DFT results

Task: estimate the r²SCAN result for the PdSiZr4(110) surface in P4/mcc, tetragonal.
Answer: surface energy σ 1.96 J/m^2

Q: What does r²SCAN give for the (100) surface of Ba3Zn2Ga in C2/c?
A: The surface energy σ is 0.51 J/m^2.

Q: What does r²SCAN give for the (001) surface of eta-Mn3N2 in I4/mmm?
A: The surface energy σ is 1.21 J/m^2.

Task: estimate the r²SCAN result for the N4ScTi3(01-18) surface in R-3m, rhombohedral.
Answer: surface energy σ 1.47 J/m^2

Q: What does r2SCAN+rVV10 give for the Ga2SbSc5(001) surface in I4/mcm, tetragonal?
A: The surface energy σ is 1.17 J/m^2.

Task: estimate the r²SCAN result for the Al7GaLa8O24(221) surface in Pm-3m, cubic.
Answer: surface energy σ 2.05 J/m^2

Q: What does r²SCAN give for the LuNaO6Ti2(010) surface in Pmn2_1, orthorhombic?
A: The surface energy σ is 1.04 J/m^2.

Task: estimate the r²SCAN result for the (101) surface of YPt2Si in Pnma.
Answer: surface energy σ 1.44 J/m^2